## a single Ag adatom at a close-packed step of Ta(110)
transition-state theory on r²SCAN+rVV10 with PBEsol's prefactor results
remark: this method missed its lab check on barriers; the slab's magnetism may be an artefact
rate constant k(25 °C) per path for hops along the step's lower edge: 8.5e+06 s⁻¹
rate constant k(100 °C) per path for hops along the step's lower edge: 9.8e+07 s⁻¹
rate constant k(250 °C) per path for hops along the step's lower edge: 1.6e+09 s⁻¹
rate constant k(400 °C) per path for hops along the step's lower edge: 7.5e+09 s⁻¹

## lone Cu adatom on stepped Zr(0001) at the B step (triangular microfacet)
transition-state theory on PBEsol results
remark: the same calculation in r2SCAN+rVV10 missed its lab check on barriers
rate constant k(25 °C) per path for hops along the step's lower edge: 3.9e+08 s⁻¹
rate constant k(100 °C) per path for hops along the step's lower edge: 2.1e+09 s⁻¹
rate constant k(250 °C) per path for hops along the step's lower edge: 1.4e+10 s⁻¹
rate constant k(400 °C) per path for hops along the step's lower edge: 4.1e+10 s⁻¹

## Ta adatom at a close-packed V(110) step
transition-state theory on RPBE with PBEsol's prefactor results
remark: the same calculation in r2SCAN+rVV10 missed its lab check on barriers; the adatom is metastable, as it's lower once it enters or rearranges the surface
rate constant k(25 °C) per path for hops along the step's lower edge: 5.5e+07 s⁻¹
rate constant k(100 °C) per path for hops along the step's lower edge: 4.5e+08 s⁻¹
rate constant k(250 °C) per path for hops along the step's lower edge: 4.9e+09 s⁻¹
rate constant k(400 °C) per path for hops along the step's lower edge: 1.8e+10 s⁻¹

## Cr adatom at a close-packed Ni(100) step
transition-state theory on r²SCAN+rVV10 with RPBE's prefactor results
remark: this method missed its lab check on barriers
rate constant k(25 °C) per path for hops along the step's lower edge: 2e+08 s⁻¹
rate constant k(100 °C) per path for hops along the step's lower edge: 1.4e+09 s⁻¹
rate constant k(250 °C) per path for hops along the step's lower edge: 1.3e+10 s⁻¹
rate constant k(400 °C) per path for hops along the step's lower edge: 4.5e+10 s⁻¹

## lone Bi adatom on stepped Cu(111) at the B step (triangular microfacet)
transition-state theory on RPBE with r²SCAN+rVV10's prefactor results
remark: the same calculation in r2SCAN+rVV10 missed its lab check on barriers
rate constant k(25 °C) per path for hops along the step's lower edge: 1.8e+07 s⁻¹
rate constant k(100 °C) per path for hops along the step's lower edge: 1.6e+08 s⁻¹
rate constant k(250 °C) per path for hops along the step's lower edge: 2.1e+09 s⁻¹
rate constant k(400 °C) per path for hops along the step's lower edge: 8.5e+09 s⁻¹

## a single Mg adatom at an A step (with a square microfacet) of Au(111)
transition-state theory on PBEsol with r²SCAN+rVV10's prefactor results
remark: the same calculation in r2SCAN+rVV10 missed its lab check on barriers; the adatom is metastable, as it's lower once it enters or rearranges the surface
rate constant k(25 °C) per path for hops along the step's lower edge: 360000 s⁻¹
rate constant k(100 °C) per path for hops along the step's lower edge: 1e+07 s⁻¹
rate constant k(250 °C) per path for hops along the step's lower edge: 4.5e+08 s⁻¹
rate constant k(400 °C) per path for hops along the step's lower edge: 3.7e+09 s⁻¹

## lone Ti adatom on stepped Co(0001) at the B step (triangular microfacet)
transition-state theory on RPBE results
remark: the same calculation in r2SCAN+rVV10 missed its lab check on barriers; the search for paths was incomplete
rate constant k(25 °C) per path for hops along the step's lower edge: 3.9e+10 s⁻¹
rate constant k(100 °C) per path for hops along the step's lower edge: 8.5e+10 s⁻¹

## lone Zn adatom on stepped Ag(111) at the B step (triangular microfacet)
transition-state theory on RPBE with r²SCAN+rVV10's prefactor results
remark: the same calculation in r2SCAN+rVV10 missed its lab check on barriers; only a scale, as the barrier is under 3 kT
rate constant k(400 °C) per path for hops along the step's lower edge: 1.1e+11 s⁻¹